{"compound": "BO₆PSi", "space_group": "P2₁2₁2₁", "system": "gap: G0W0", "method": "the Bethe-Salpeter equation (on r²SCAN's bands)", "binding energy of the lowest singlet exciton by the Bethe-Salpeter equation [eV]": 1.168, "height of the first bright exciton above the lowest singlet [meV]": 681, "separation of the lowest singlet from the first that isn't dark [meV]": 56, "height of the lowest singlet exciton above the lowest triplet [meV]": 215.7}